Computed values

r²SCAN run on hexagonal MgCa5 in #187 finished: DOS near EF (about ±0.4 eV) = 1.117 states/eV per atom
r²SCAN run on HfPt2NiSi4 in Pm finished: DOS near EF (about ±0.4 eV) = 0.330 states/eV per atom
HSE06 run on orthorhombic Au3Ag5Hf2 in #38 finished: DOS near EF (about ±0.4 eV) = 0.418 states/eV per atom, excess enthalpy over a mechanical mixture of I4/mmm HfAu4 and I4/mmm HfAg4 = 0.932 meV atom⁻¹
r2SCAN+SOC run on Ti4AuZn in P4/mmm, Nb substituting for Ti (next to 8 Ti and 4 Zn), 1 in 16 finished: DOS near EF (about ±0.4 eV) = 0.717 states/eV per atom
r²SCAN run on orthorhombic Pt2MoGe3 in #26, neutral Pt vacancy (10-fold site), 24-atom cell finished: DOS near EF (about ±0.4 eV) = 0.281 states/eV per atom
BEEF-vdW run on trigonal Sn2Nb2S7Se in #156, neutral Nb vacancy (next to 3 S and 3 Se), 36-atom cell finished: DOS near EF (about ±0.4 eV) = 0.271 states/eV per atom
HSE12+SOC run on cubic CsTe2O6 in #227, neutral O vacancy, 36-atom cell finished: DOS near EF (about ±0.4 eV) = 0.019 states/eV per atom
SOGGA run on MgSb2 in Cmce (remark: doubtful) finished: DOS near EF (about ±0.4 eV) = 0.229 states/eV per atom